BaRb$_{5}$CsSi$_{8}$O$_{20}$ [Cm, monoclinic]; r²SCAN; net spin moment 0.00 Bohr magnetons per atom
Hf$_{4}$PbSr$_{3}$Ge$_{4}$O$_{20}$ [P$\bar{1}$, triclinic]; HSE; theoretical energy band gap 5.13 eV
Au$_{2}$SbAsTe$_{2}$ [Cc, monoclinic], temperature: 600, bands: hse06, carriers: electrons, doping: 19; AMSET without the carriers' screening of phonons (r2SCAN's bands fitted to HSE06's, with spin-orbit coupling); Seebeck coefficient calculated with AMSET at 600 K and an electron concentration of 10¹⁹ cm⁻³ -347 uV/K; maximum n-type power factor at 600 K (AMSET) 171.7 μW/(cm K²); AMSET-calculated best-axis power factor (PF) at 600 K, maximized over electron concentration 285.8 μW/(cm K²); AMSET n-type PF_best/PF_worst at 600 K and the optimal doping for the best axis 2.7; peak dimensionless figure of merit for electron carriers at 600 K with an assumed phonon thermal conductivity κ$_{ph}$ 2.62
rhombohedral germanium selenide; HSE; theoretical energy band gap 0.66 eV; vs experimental value: GeSe (orthorhombic distorted rocksalt, Pnma): band gap = 1.1 eV